DFT results

KMgPO4 (P21/c) | r2SCAN | atomic volume 14.8 Å^3/atom
HfTa2AlC4 (P1), P1 order with 58% unlike pairs | r2SCAN | calculated electronic band gap 0.00 eV
TiCoPtAl (Pmma) | r2SCAN | E_f -0.64 eV/atom
GeSn2Zn3O6 (P4mm) | r²SCAN+rVV10 | harmonic average of the effective mass of holes over crystal directions 0.873 m_e
ZnGa2SnO6 (R3), +1% uniaxial strain along [11-20] | HSE06 | mean transverse strain ε_trans -0.318 %
Sc3S2 (R-3m) | PET-OMAD-S (machine-learned potential) | stiffness matrix element C44 50.31 GPa | Poisson's ratio (Hill) 0.277 | longitudinal acoustic velocity (polycrystalline average) 6.354 km s⁻¹ | polycrystalline shear wave velocity 3.532 km s⁻¹ | θD from elastic constants 440.2 K
NiPdSi2 (Pmc21) | LAK | E_f -0.30 eV/atom
Sr4Ga6O12S (I-43m), +0.75% biaxial strain in the (001) plane | PBEsol | effective mass of electrons 0.41 m_e
MgCd2Hg2Te5 (Imm2), under biaxial strain of +1.5% in the (001) plane | evGW0@r²SCAN | calculated electronic band gap 0.97 eV
YbFeIn5 (P4/mmm) | MACE-MPA-0 (machine-learned potential) (remark: not the ground state) | Voigt–Reuss–Hill shear modulus 27.14 GPa | VRH Young's modulus 69.69 GPa | stiffness matrix element C11 96.06 GPa | stiffness matrix element C12 31.17 GPa | stiffness matrix element C13 41.47 GPa | stiffness matrix element C33 66.67 GPa
Ca2Ag2Ni7Au (Pm) | PBEsol | E_f -0.10 eV/atom
Cu2GeTe3 (Immm) | PET-MAD-S 1.6 (machine-learned potential) | Voigt–Reuss–Hill shear modulus 28.63 GPa | VRH Young's modulus 75.20 GPa | Poisson's ratio (Hill) 0.314 | longitudinal acoustic velocity (polycrystalline average) 3.798 km s⁻¹ | polycrystalline shear wave velocity 1.980 km s⁻¹ | θD from elastic constants 235.1 K